| Crystal | Symmetry | Method | Isotropic shear modulus μ (Hill approximation) [GPa] | Young's modulus E in the Hill approximation [GPa] | Elastic constant C$_{11}$ [GPa] | Elastic constant C$_{12}$ [GPa] | Elastic constant C$_{13}$ [GPa] | Elastic constant C$_{33}$ [GPa] |
|---|---|---|---|---|---|---|---|---|
| rhombohedral Sn$_{3}$Ge$_{3}$N$_{8}$ | #146 | PET-OMat-S (machine-learned potential) | 56.50 | 146.8 | 203.5 | 72.49 | 72.51 | 263.2 |